At the r²SCAN level, triclinic CaGe2O5 shows a rms displacement along one axis at 0 K (Ca) of 0.048 Å, a rms displacement along one axis at 0 K (Ge) of 0.033 Å and a rms displacement along one axis at 0 K (O) of 0.054 Å. At the r²SCAN level, orthorhombic nickel antimonide NiSb2 (Pnnm) shows a rms displacement along one axis at 0 K (Ni) of 0.041 Å and a rms displacement along one axis at 0 K (Sb) of 0.036 Å.